Simulation summary

Q: What does vdW-DF-C09 give for HgHfN2 (P3m1, no. 156)?
A: The directionally averaged hole effective mass (harmonic mean) is 0.235 m₀.

Task: estimate the PET-OMAD-S (machine-learned potential) result for Sr6IrO (P-31m, no. 162) (-0.8% uniaxial strain along [0001]).
Answer: average volume per atom 38.6 Å^3/atom

Q: What does PET-MAD-S 1.6 (machine-learned potential) give for Ag2GeSSe2 (Cmc2_1, no. 36)?
A: The average volume per atom is 24.3 Å^3/atom.

Q: What does OFR2 give for D022 Ni3Al?
A: The density of states N(E) averaged over approximately EF ± 0.2 eV is 1.305 states/eV per atom and the average electron speed at the Fermi level is 1.800 10⁵ m/s.